1. low-density amorphous InGaZnO4 (5.24 g/cm³), O atom (bonded to 1 In, 1 Ga and 1 Zn; 3.40 Å from the defect) at an O vacancy (charge 0; the missing O was bonded to 2 Ga and 1 Zn; nearest metals Ga at 1.5 Å, Ga at 1.6 Å, Zn at 1.9 Å, Zn at 3.1 Å and Ga at 3.7 Å): r²SCAN (remark: not checked against measurements; a learned potential made the glass; with the core hole its sign may differ) initial-state O 1s core-level binding energy shift relative to the O average in the defect-free film -0.08 eV, initial-state contribution to the O 1s binding energy shift, referenced to the same atom with no defect present -0.03 eV